Simulation summary

* low-density amorphous InGaZnO4 (4.75 g/cm³), Ga atom (bonded to 4 O; 3.18 Å from the defect) at an O vacancy holding one H (charge +1; as H on metal; the missing O was bonded to 1 In, 1 Ga and 1 Zn; nearest metals Zn at 1.8 Å, Ga at 2.2 Å, In at 2.2 Å, Ga at 3.2 Å and Zn at 3.7 Å): LAK on r²SCAN geometries (remark: such values missed their lab check; a learned potential made the glass) quadrupole coupling C_Q of ⁷¹Ga 24.4 MHz
* am-Ga2O3, Ga atom (bonded to 5 O; 2.85 Å from the defect) at interstitial H (charge -1; as H on metal; nearest metals Ga at 1.6 Å, Ga at 2.8 Å, Ga at 2.9 Å, Ga at 3.0 Å and Ga at 3.2 Å): LAK on r²SCAN geometries (remark: such values missed their lab check; a learned potential made the glass; usually not the lowest form at this charge) quadrupole coupling C_Q of ⁷¹Ga -13.4 MHz